Calculations on the reaction (MeCp)* + O* → cyclo[C(CH2)CHCHCHCH]* + OH* on Ir(111) with r2SCAN+rVV10//rev-vdW-DF2 (remark: not checked against measurements) yield a reaction energy E_rxn, non-interacting separate adsorbates of -0.33 eV.

With RPBE ΔSCF on r2SCAN+rVV10 geometries, we obtain for a C atom (bonded to O and 2 C; one of 2 alike) of intact adsorbed acetylacetone (enol) on bare Cu(111) (coverage 1.14 per nm²) (remark: not checked against measurements) a core-level C 1s binding-energy shift (relative to C bonded to O and 2 C in gaseous Hacac, 1.25, 1.43 and 1.50 Å from its heavy neighbours, after adding the adsorbate-free surface's work function) of -2.32 eV.

With r2SCAN meta-GGA, we obtain for the C(O) defect in m-HfO₂ (on the O site with 4 Hf neighbours at a mean 2.20 Å, net spin 0 μB at charge 0 and 1 μB at charge -1) (remark: one charge is never the lowest (negative U); the spin is unsure; this method missed its lab check) a (0/-) CTL above the VBM of 1.91 eV and a (0/-) CTL below the CBM of 2.68 eV.

Calculations on the reaction HfCp(NMe2)3 → C11H22HfN3* + H* (by C-H scission; HfCp(NMe2)3 = (cyclopentadienyl)tris(dimethylamido)hafnium) at a full inhibitor layer of C6H6 (bound by C6H6 → C6H5* + ½ H2; 2.7 per nm²) on clean tungsten (110) surface (1.48 nm² cell, gas at 10 Pa) with transition-state theory on rev-vdW-DF2//r2SCAN+rVV10 (remark: not checked against measurements; a product has no bond to the surface, and might desorb; assumes that the H is carried off; with estimated vibrations) yield a log10 of the net rate per site in s⁻¹ at 150 °C, for this reaction in the absence of competing ones of -14.5, a log10 of the net rate per site in s⁻¹ at 250 °C, for this reaction in the absence of competing ones of -13.1 and a log10 of the net rate per site in s⁻¹ at 350 °C, for this reaction in the absence of competing ones of -12.1.